[DFT-PBE] (100) NiPtGe surface (Pmmn, no. 59), 4.2 Å film (remark: doubtful: it includes the strain energy of another functional's geometry): specific surface energy = 1.21 J/m²
[DFT (LDA)] LiGaS2 (lithium thiogallate) (P3m1, no. 156), (11-20)-oriented surface, 11.4 Å film (remark: doubtful: it includes the strain energy of another functional's geometry): specific surface energy = 0.42 J/m²